Computed values

Task: estimate the r2SCAN result for Rh4NbSc3 (No. 123).
Answer: imaginary part of the interband dielectric function at 0.5 eV 79, imaginary part of the interband dielectric function at 0.75 eV 61, imaginary part of the interband dielectric function at 1 eV 30, imaginary part of the interband dielectric function at 1.25 eV 31, imaginary part of the interband dielectric function at 1.5 eV 26 and imaginary part of the interband dielectric function at 2 eV 15

Q: What does HSE06 give for SnK3Ge2Br9 (No. 164)?
A: The calculated minimum direct band gap is 0.74 eV, the calculated fundamental gap including spin–orbit effects is 0.50 eV and the calculated minimum direct band gap with spin-orbit coupling is 0.50 eV.

Task: estimate the r2SCAN result for Al2NiHf6 (No. 189).
Answer: D(EF) with spin-orbit interaction 0.79 per eV per atom and cohesive energy per atom with spin-orbit coupling (SOC) 5.69 eV/atom

Task: estimate the r2SCAN result for RbCu3O2 (P-3m1).
Answer: me* (∥ ab) 1.0 m0 and electron mass parallel to the c-axis 3.5 m0

Task: estimate the r2SCAN result for CoFe2ScC (No. 123).
Answer: formation energy -0.06 eV/atom

Q: What does r²SCAN+rVV10 give for C10H10N4O8U (No. 2)?
A: The hole effective mass at 2° from the a axis is 3.0 m0 and the hole effective mass at 20° from the b axis is 38 m0.

Task: estimate the r²SCAN+U result for SrFeSe2O8 (No. 2).
Answer: hull distance 94 meV per atom and volumetric mass density 4.57 g/cc

Q: What does r2SCAN give for Li5AgS3 (C2/c)?
A: The m*h,∥c is 0.40 m0, the effective mass of holes in the b direction is 1.4 m0 and the hole effective mass perpendicular to the bc plane is 13 m0.

Q: What does r2SCAN give for ZrCu9 (C2/m)?
A: The cell volume per atom is 12.6 Å³ per atom.

Task: estimate the r2SCAN result for AuLaAs (No. 194).
Answer: mean Bader atomic volume of lanthanum 21.9 Å³, mean Bader atomic volume of gold 24.8 Å³ and mean Bader atomic volume of arsenic 25.7 Å³

Q: What does r2SCAN give for A15 V3Ir (Pm-3n)?
A: The imaginary part of the interband dielectric function at 0.5 eV is 65, the imaginary part of the interband dielectric function at 0.75 eV is 88, the imaginary part of the interband dielectric function at 1 eV is 59, the imaginary part of the interband dielectric function at 1.25 eV is 48, the imaginary part of the interband dielectric function at 1.5 eV is 45 and the imaginary part of the interband dielectric function at 2 eV is 40.

Q: What does r2SCAN give for InRaIO6 (No. 149)?
A: The Vzz at the I nucleus is 1.47 ×10²¹ V/m², the EFG asymmetry parameter η at the I site is 0.00, the I quadrupolar coupling constant CQ (absolute value) is 24.5 MHz, the highest I NQR frequency is 7.34 MHz, the Vzz at the O nucleus is 14.0 ×10²¹ V/m² and the EFG asymmetry parameter η at the O site is 0.33.